Simulation summary

We ran SevenNet-0 (machine-learned potential) on CsNaBeF4 (P6_3, hexagonal) (remark: without LO-TO splitting) and found that its maximum zone-center phonon frequency (no LO-TO splitting) is 810 cm⁻¹.